Simulation summary

- C8H8OS2 [P-1], +1.5% biaxial strain in the (001) plane, other dimensions held: HISS calculated band-gap energy 3.04 eV